Computed values

Formula	Space group	Theory	Remark	Result
Ge5Se6	C2/m	DFT (r2SCAN)	-	bulk modulus 38 GPa
PdRhSr2Ba6	Fm-3m	DFT (r2SCAN)	metallic, and in good metals electrons carry most of the heat	bulk over shear modulus 1.61; longitudinal sound speed 2.62 km/s; transverse sound speed 1.53 km/s; mean sound speed 1.69 km/s; Debye temperature 136 K; minimum lattice thermal conductivity 0.23 W/(m K)
AuRb2Cl	Cmcm	DFT (r2SCAN)	-	r2SCAN gap without the coupling 0.65 eV
Np3CeCs2O12	R-3m	DFT (r2SCAN)	-	sizes of spin moments (with spin-orbit coupling, Np) 0.92 μB; net spin moment (with spin-orbit coupling) 0.95 μB per formula unit